Calculated properties

With HSE, we obtain for CsTl2ZnCl5 [#140] a computed band gap of 4.4 eV.
With HSE, we obtain for NaLiReF6 [P-31c] a computed band gap of 4.2 eV.
Calculations on C7H14N4OS [#2] with HSE yield a computed band gap of 3.6 eV.
With r²SCAN, we obtain for NbAuZnGa [#47] a computed band gap of 0.0 eV.
With HSE, we obtain for Tl2BiNpS4 [P2/m] a computed band gap of 0.8 eV.
With HSE, we obtain for K2Cu2UTe4 [#12] a computed band gap of 1.1 eV.
Calculations on CuV2S4 [#216] with HSE yield a computed band gap of 0.0 eV. When CuV2S4 (spinel, Fd-3m) is measured, the band gap is 0 eV (a metal, no gap).
With r2SCAN+rVV10, we obtain for Zr2At3Br3 [#189] a computed band gap of 0.2 eV.
Calculations on MgInBi [F-43m] with r2SCAN+rVV10 yield a computed band gap of 0.0 eV.
Calculations on SrCm2O4 [Cmcm] with r²SCAN yield a computed band gap of 2.5 eV.
With HSE, we obtain for Sr6Si5N2 [Pmmn] a computed band gap of 0.0 eV.
With r2SCAN+rVV10, we obtain for C16H19BrN2O [#2] a computed band gap of 3.5 eV.